Simulation summary

Zr:HfO2 (monoclinic P21/c, 25% cation substitution, adjacent cation planes ⊥ polar-phase a axis filled in sequence) (unstrained Hf24Zr8O64 supercell) was studied in DFT (r2SCAN), where its mean static permittivity (at fixed strain) equals 18.2, its lowest principal static permittivity (at fixed strain) equals 15.0, its middle principal static permittivity (at fixed strain) equals 18.9 and its highest principal static permittivity (at fixed strain) equals 20.8.